DFT results

formula	symmetry	system	functional	remark	result
V₂PdAuS₄	P3̄m1, No. 164	In_V defect, 1 out of 8	r²SCAN	doubtful	density of states N(E) averaged over approximately EF ± 0.4 eV 0.333 states/eV per atom; spin polarization around the Fermi energy 11.19 %; total spin magnetic moment of the cell 2.057 μB; max. atomic spin moment ms 1.248 μB
Pt₂PdGe	Fmmm, No. 69	Si_Ge defect, 1 out of 8	r²SCAN	-	density of states N(E) averaged over approximately EF ± 0.4 eV 0.330 states/eV per atom